DFT results

With PBEsol, we obtain for In2GaAl2P5 in R3m (+3.6% uniaxial strain along [1-100], other dimensions held) a calculated Eg of 0.82 eV. Calculations on Ag2PbSnSe4 in I-4, #82 ([110], [001] shear strain component = +1.12%) with PBE+D3(BJ) yield a calculated Eg of 0.49 eV.